Simulation summary

* (2×2)-O/Ru(0001) (0.25 ML, hcp hollow), surface Ru atom (bonded to O and 9 Ru, and to O of the adsorbate; 1.1 Å below the adsorbate-free surface's top heavy atom; one of 2 alike) beside intact adsorbed O2, surface coverage 0.99 nm⁻²: r²SCAN ΔSCF on r²SCAN+rVV10 geometries (remark: at best metastable, as a reacted form is lower) BE(Ru 3d5/2) relative to the Fermi edge with single-line experimental calibration 280.25 eV, ΔE_B(Ru 3d5/2) relative to the substrate line 0.26 eV, initial-state part of BE(Ru 3d5/2) − BE(substrate Ru 3d5/2) 0.29 eV, final-state (screening) contribution to the Ru 3d5/2 binding energy shift from the substrate line -0.03 eV